compound; system; method; maximum attractive force on the departing Zn atom [eV/Å]; zinc height increase Δh at peak force [Å]; exit angle relative to the surface normal as the zinc breaks free [deg]; E_kin,∥(Zn) on clearing the surface [eV]; kinetic energy of the substrate when Zn clears the surface [eV]; largest displacement of any substrate atom when the zinc atom breaks free of the surface [Å]
bare zinc-blende ZnS(110); recoil ejection of Zn from the surface, single recoil event of 7.413 eV, Zn knocked outward at 0° to the surface normal, starting 0.56 Å below the highest atom, 3 Zn-S bonds to the substrate, 1.22 nm² supercell at 0 K; r2SCAN molecular dynamics; 2.95; 1.84; 51; 0.31; 1.13; 0.51